{"compound": "As1 Ga2 In4 N5", "space_group": "P1, triclinic", "system": "neutral interstitial Ga (Ga_i), 24-atom cell, from the pure elements", "method": "DFT (r2SCAN)", "remark": "doubtful: a label or description may not fit the structure that was computed", "energy of formation [eV]": 3.06}
{"compound": "geikielite (MgTiO3)", "system": "Ge dopant on an O site (Ge_O), 1 in 24", "method": "DFT (LDA)", "remark": "doubtful: it includes the strain energy of another functional's geometry", "ΔE_sub [eV]": 10.41}
{"compound": "Li2CaZrAs4", "space_group": "P4mm", "method": "DFT (PBEsol)", "density of states within about 0.4 eV of the Fermi energy [states/eV per atom]": 0.260}
{"compound": "Ag7 Al1(100) surface", "space_group": "I4/mmm, tetragonal", "system": "8.1 Å film", "method": "EAM (force field)", "specific surface energy [J/m^2]": 0.99}